Calculated properties

At the derived from HSE06 and from an estimate of the branch point (r2SCAN) level, olivine Mg$_{2}$SiO$_{4}$ shows a shifted height of the branch point above the conduction-band bottom of -2.016 eV.
According to r2SCAN+rVV10 with HSE06 band edges, BaSrTi$_{2}$O$_{6}$(110) [perovskite (100)] deposited on NaTmS$_{2}$(10$\bar{1}$4) (remark: 4f levels left out) has a valence offset (film less substrate) of -2.01 eV and a conduction offset (film less substrate) of -1.87 eV.
According to r2SCAN with HSE06 band edges, an Au contact on AlAs(001) (remark: this method failed a lab check: a barrier's change between two contacts on one III–V crystal; this method failed a lab check: a barrier's change between two nitrides or other such compounds on Si or Ge) has an electron barrier of 1.13 eV and a hole barrier of 0.867 eV. As measured, Au on AlAs has a Schottky barrier for electrons of 1.2 eV (298 K, vacuum-cleaved surface, photoresponse) and a Schottky barrier for holes of 0.96 eV (interface Fermi level relative to valence-band maximum).
According to r2SCAN+rVV10, Fm-3m Al(100) on I41/amd WB(001) has a work of separation of 3.25 J/m², a shortest distance across of 2.22 Å and a contact potential of -0.339 eV.